Simulation summary

We ran r²SCAN+rVV10 on the band of the symmetric N-C stretch of CH3 bonded to N (3 modes per cell) at the reacting site after the step O-H* + HfCp(NMe2)3 → O-Hf(NMe2)3* + CpH on α-cristobalite SiO2(101) with 4.9 single silanols per nm² (1.6 nm² cell) (remark: not checked against measurements; the product may have lower forms) and found that its integrated IR absorption intensity per cell, polarised along the surface normal is 120 km/mol. We ran PBEsol on the band of the scissor of NH2 bonded to Si (4 modes per cell) on Si(100)-(2×1) surface made up of H–Si–Si–NH2 dimers with all NH2 groups on one side of the row (simulation cell of 1.2 nm²) (remark: not checked against measurements) and found that its integrated IR absorption intensity per cell, polarised along the surface normal is 37 km/mol.